{"compound": "Si–Si₀.₂₅Ge₀.₆₂₅Sn₀.₁₂₅ heterointerface on Si₀.₇₅Ge₀.₂₅(001)", "method": "HSE06 with spin–orbit coupling", "electron barrier from the first layer into the second [eV]": 0.352, "hole barrier from the first layer into the second [eV]": -0.926, "calculated first layer's gap [eV]": 0.961, "calculated second layer's gap [eV]": 0.387}
{"compound": "β-AlGaO₃–β-Al₀.₂₅Ga₁.₇₅O₃ heterointerface on β-AlGaO₃(010)", "method": "a dielectric-dependent hybrid with spin–orbit coupling", "electron barrier from the first layer into the second [eV]": -0.890, "calculated first layer's gap [eV]": 6.41, "calculated second layer's gap [eV]": 5.47}